At the r²SCAN ΔSCF on r²SCAN+rVV10 geometries level, a B atom (in BCl2; bonded to 2 Cl, and to N of the surface) of reacted BCl3 (split into BCl2 (on Al and N) and Cl (on Al)) on bare AlN(101̄0) surface (surface coverage 1.08 nm⁻²) (remark: not checked against measurements; other products may be lower) shows a ΔBE_initial(B 1s) vs. B bonded to 3 Cl in BCl₃(g) of -0.23 eV.
According to r²SCAN ΔSCF on r²SCAN+rVV10 geometries, a B atom (in BCl2; bonded to 2 Cl, and to Si of the surface) of the adsorbed product of the step Si-H* + BCl3 → Si-BCl2* + HCl on H–Si(100)(2×1) with one Si–H bond per dimer atom (surface coverage 0.85 nm⁻²) (remark: not checked against measurements; the product may have lower forms) has a ΔBE_initial(B 1s) vs. B bonded to 3 Cl in BCl₃(g) of -1.37 eV.